Simulation summary

rutile TiO₂ with 2 Ti replaced by Bi and 1 oxygen vacancy in a supercell of 8 formula units, single-domain Cm phase, lowest-energy configuration sampled, clamped at its stress-free lattice, 0 K, parent rutile axes ordered a ≤ b | r2SCAN+rVV10 with PBEsol's Born charges and ε∞ (remark: this method missed its lab check; the cell is polar, so this may be a frozen ferroelectric's response; undoped rutile TiO2 comes out much too soft) | ε_r along c between E = −1 and +1 MV/cm 39.8 | change in c-axis polarization on applying 1 MV/cm along c with the stiffer polarity 3.43 μC cm⁻² | charged energy density at 1 MV/cm along c, in the less polarisable sense 1.71 J/cm³ | field-induced polarisation along c at 1 MV/cm, softer sense 3.45 μC cm⁻² | U_stored (E = 1 MV/cm, E ∥ c, softer polarity) 1.72 J/cm³
a-InGaZnO₄ at a low density of 5.24 g/cm³, O atom (bonded to 1 In, 1 Ga and 1 Zn; 2.90 Å from the defect) at an O vacancy holding one H (charge +1; as H on metal; the missing O was bonded to 2 In, 1 Ga and 1 Zn; nearest metals Ga at 1.8 Å, Zn at 2.0 Å, In at 2.5 Å, In at 3.1 Å and In at 3.7 Å) | LAK on r2SCAN geometries (remark: such values missed their lab check; a learned potential made the glass) | ¹⁷O quadrupolar coupling constant C_Q 4.97 MHz
niobium arsenide (space group I4₁md), free-standing 1.77 nm thick (001) film, 12 atomic layers thick, inequivalent surfaces, Nb termination on top | r2SCAN (remark: magnetic here, unlike the bulk, perhaps spuriously) | relaxed d_1,2 (top layer = 1) 0.765 Å | relaxed d_2,3 (top layer = 1) 2.010 Å | relaxed d_3,4 (top layer = 1) 0.983 Å
pristine MgO(100), surface Mg atom (bonded to 5 O, and to O of the adsorbate; 0.1 Å above the adsorbate-free surface's top heavy atom; one of 2 alike) beside reacted HCOOH (split into CHO2 (on Mg) and H (on O)), adsorbate coverage of 0.71 per nm² | PBEsol ΔSCF on r2SCAN+rVV10 geometries (remark: other products may be lower) | magnesium 2p3/2 core-electron binding energy shift (ΔCEBE) from the same level in the substrate 0.70 eV
free-standing (110) slab of monoclinic (P21/c) HfO₂ with 16 cation layers, without adsorbed species | r2SCAN+rVV10 (remark: this method missed its lab check) | surface relaxation of the metal-layer spacing d_1,2 compared with the bulk crystal (first layer outermost, mean of both surfaces) -16.3 % | surface relaxation of the metal-layer spacing d_2,3 compared with the bulk crystal (first layer outermost, mean of both surfaces) 7.0 % | surface relaxation of the metal-layer spacing d_3,4 compared with the bulk crystal (first layer outermost, mean of both surfaces) -4.3 % | surface relaxation of the metal-layer spacing d_4,5 compared with the bulk crystal (first layer outermost, mean of both surfaces) 1.4 % | surface relaxation of the metal-layer spacing d_5,6 compared with the bulk crystal (first layer outermost, mean of both surfaces) -0.9 % | surface relaxation of the metal-layer spacing d_6,7 compared with the bulk crystal (first layer outermost, mean of both surfaces) 0.3 %
amorphous mixed oxide of indium, gallium and zinc in the atomic proportions 3:1:2, Zn atom (neighbours O at 1.92, 1.95, 2.07 and 2.12 Å; H at 1.79 Å; nearest metal In at 3.12 Å; 1.79 Å from the defect) at interstitial H (charge 0; as H on metal; nearest metals Zn at 1.7 Å, Zn at 1.8 Å, Zn at 3.0 Å, In at 3.6 Å and In at 3.7 Å) | r2SCAN (remark: a learned potential made the glass; the structure isn't a minimum in HSE06; this form is never the stable one in HSE06) | N_s↑ − N_s↓ in the atom's PAW sphere -0.015 electrons | p contribution to the atom's net spin in its projector augmented-wave (PAW) sphere -0.008 electrons | d-projected spin population within the atomic PAW sphere 0.107 electrons
bilayer of a-HfO₂ on top of a-InGa₃Zn₂O₈, O atom (bonded to 3 Ga at 1.89 to 2.21 Å and 1 In at 2.19 Å; 6.1 Å into the amorphous InGa3Zn2O8 from the interface) in a stack | PBEsol ΔSCF on HSE06 geometries (remark: atoms' shifts narrowly missed their lab check; one small model of the interface) | ΔE_B(O 1s) referenced to the average line position inside the a-InGa₃Zn₂O₈ layer 0.39 eV | ΔE_B(O 1s, initial state) relative to the amorphous InGa₃Zn₂O₈ interior mean 0.42 eV | O 1s binding-energy shift due to final-state effects (reference: average line inside the amorphous InGa₃Zn₂O₈ film) -0.03 eV
Mo(110) bearing 0.9 terrace O per nm², etch step *Mo + *O → MoO(g) (the Mo is an adatom, and takes O from the terrace), 1.12 nm² slab cell | r2SCAN+rVV10 (remark: not checked against measurements; the open-shell product is less sure) | reaction energy to the separated products 6.62 eV | product desorption energy 6.17 eV